Computed values

Crystal & Symmetry & System & Method & Static dielectric constant used in AMSET & Effective phonon energy for polar optical scattering [meV] \\
\hline
STe3 & P3121, #152 & temperature: 600, bands: hse06, carriers: electrons, doping: 19 & phonons at Γ and the response to a field (r²SCAN+rVV10) & 23.8 & 13 \\